Formula	Symmetry	System	Method	Result	measured
2H-SiC	P63mc	-0.75% uniaxial strain along [11-20]	PBEsol	lattice constant a 3.075 Å; lattice constant c 5.054 Å; density 3.232 g/cm³; mean distance to the nearest neighbour 1.879 Å; shortest distance from C to its first shell of neighbours 1.879 Å; longest distance from C to its first shell of neighbours 1.897 Å	unstrained SiC (2H (wurtzite), P63mc): a = 3.08, c = 5.05 Å; unstrained SiC (2H wurtzite, P63mc): density = 3.2 g/cm³ (single crystal, X-ray density, X-ray diffraction)
Pt2VZrSi2	Pmn21, No. 31	antiferromagnetic order between adjacent (001) planes	PBE	magnetic moment 0.00 μB/atom	-
CsN2	I4/mmm, No. 139	-	PBE	volume 26.3 Å³/atom	-
PbCl2 (lead(II) chloride)	Fm-3m, No. 225	uniaxially strained by +3% along [110]	GW (G0W0 from PBEsol)	theoretical smallest direct gap 4.986 eV	unstrained PbCl2 (orthorhombic, Pnma): band gap = 4.86 eV (5 K, from n=1 and n=2 excitons, assumed hydrogenic, exciton series)